Calculated properties

Formula & Space group & Case & Method & Optical reflectivity at a wavelength of 589 nm [%] & RI at 589 nm & 589 nm extinction coefficient & RI at 193 nm & 193 nm extinction coefficient \\
\hline
RuAl$_2$ & I4/mmm, tetragonal & bismuth-on-aluminum substitution, 1/18 substitution & r2SCAN & 42.02 & 4.479 & 0.941 & 2.303 & 2.731 \\